First-principles data

PET-OMAD-S (machine-learned potential) gives cubic aluminum phosphide a directionally averaged lattice thermal conductivity κ_L at room temperature of 88.32 W/(m·K) and a Tr(κ_L)/3 at room temperature with zero isotopic mass variance of 88.32 W/(m·K). Experiment gives it a thermal conductivity of 92 W/(m K) (cubic).
DFT-r2SCAN gives TaNbMo2 in P2/m a mean atomic volume of 16.7 Å³ per atom.
DFT-r2SCAN gives lithium calcium germanate (Li₂CaGeO₄) in I-42m, #121 a calculated VBM–CBM gap of 5.03 eV.
DFT-PBEsol predicts that W₃Si in Pm-3n, #223 (on the lattice of Cr3Si) has an average nearest-neighbor distance of 2.298 Å and a ⟨d_NN⟩ (W site, 14-fold coordination) of 2.594 Å.